Calculations on Cs2MgI3Br in Immm with DFT-PBEsol yield a shear modulus (Hill average) of 5.65 GPa, a Young's modulus (Hill average) of 15.00 GPa, a highest zone-centre vibration of the computed cell of 186.6 cm⁻¹, an energy of mixing from Cs2MgBr4 and Cs2MgI4 in the I4/mmm structure of -5.067 meV/atom, a Poisson's ratio (Hill average) of 0.328 and a longitudinal speed of sound in a polycrystal of 2.274 km/s.